DFT results

interstitial O near the SiO2/Al0.25Ga0.75N interfaces on both polar faces, 0.5 Å into the amorphous SiO2 from interface 2, the N face, (000-1), of Al0.25Ga0.75N against SiO2, bonded to 1 Ga + 1 Si at charge +2, bonded to 1 Ga + 1 Si at charge -2 by DFT-HSE06 (remark: one site in one model; includes a wider rearrangement of the stack; the defect moves or rebonds away from this site; not converged with the cell's size; this method missed its lab check; includes rebonding) => Franck–Condon (vertical) charge transition level, +2 → +1, above the Al0.25Ga0.75N valence band edge 1.94 eV, ionic relaxation energy in charge state +1 after a vertical transition from charge state +2 1.57 eV, ΔQ (+2/+1) 9.5 amu^½ Å